Calculated properties

crystal	symmetry	system	method	remark	surface energy [J/m^2]
Co4NiCu	P3m1	(11-20)-oriented surface, slab thickness = 3.7 Å	vdW-DF	doubtful: it includes the strain energy of another functional's geometry	2.40
Mg2LaSnGe	I4mm	(100)-oriented surface, slab thickness = 13.2 Å	GGA-PBEsol	-	1.10
Ca2SiS4	Fddd	(001)-oriented surface, slab thickness = 11.2 Å	r²SCAN	-	0.44
PtNi2Ag3O6	C2/m	(010)-oriented surface, slab thickness = 9.0 Å	GGA-PBEsol	-	0.94
LaNiGe3	I4mm	(100)-oriented surface, slab thickness = 4.4 Å	GGA-PBEsol	-	1.04
FeTi2Si2	C2/m	(010) surface, 3.7 Å film	r²SCAN	doubtful: the cells may be in different spin or electronic states, so their differences needn't come from the stated change	2.51
Zr5TiC6	C2/m	(100)-oriented surface, slab thickness = 20.8 Å	vdW-DF-C09	doubtful: it includes the strain energy of another functional's geometry	2.04
NpNi2Ge2	I4/mmm	(100) surface, 8.0 Å film	r²SCAN	not the ground state; doubtful: it includes the strain energy of another functional's geometry	1.36
Ca4S3	R-3m	(10-11)-oriented surface, slab thickness = 3.4 Å	HSE	doubtful: it includes the strain energy of another functional's geometry	0.74
BiGaSe3	P21/m	(010) surface, 7.8 Å film	DFT-LDA	doubtful: it includes the strain energy of another functional's geometry	0.33
InAl2AsSb2	Imm2	(010)-oriented surface, slab thickness = 6.5 Å	GGA-PBEsol	-	0.66
Pt4B	R-3m	(0001) surface, 5.3 Å film	GGA-PBEsol	-	1.44
MnP-type IrSi	Pnma	(110)-oriented surface, slab thickness = 8.4 Å	PET-MAD-S 1.6 (machine-learned potential)	-	2.27
Sc4TiN4	I4/m	(100) surface, 3.5 Å film	WC	doubtful: it includes the strain energy of another functional's geometry	2.08
Ba2Zr3O8	C2/m	(110)-oriented surface, slab thickness = 5.7 Å	r2SCAN+rVV10	-	1.04
Sc4Ag2CuAl	R-3m	(11-20) surface, 9.5 Å film	HSE	doubtful: it includes the strain energy of another functional's geometry	1.29
Pt3Ni	R-3m	(11-20)-oriented surface, slab thickness = 5.4 Å	r²SCAN	-	2.25
ordered Ba2As0.5P0.5	P4/mmm	(101)-oriented surface, slab thickness = 17.6 Å	MACE-MPA-0 (machine-learned potential)	-	0.21
BaYZn2Ge2	P-3m1	(11-20)-oriented surface, slab thickness = 8.5 Å	HSE	doubtful: it includes the strain energy of another functional's geometry	0.91
Ta5WMo6	Immm	(001) surface, 6.8 Å film	PET-OMat-S (machine-learned potential)	-	2.67
LaCoN3	C2/m	(010)-oriented surface, slab thickness = 4.0 Å	r2SCAN+rVV10	-	0.87
Ta4Rh5In	P4/mmm	(101)-oriented surface, slab thickness = 8.5 Å	MS0	doubtful: it includes the strain energy of another functional's geometry	2.63
Pb3SnS4	P21/m	(010)-oriented surface, slab thickness = 4.1 Å	HSE	-	0.13
Mg2Ag3In	P-3m1	(11-20)-oriented surface, slab thickness = 9.4 Å	DFT-LDA	doubtful: it includes the strain energy of another functional's geometry	0.96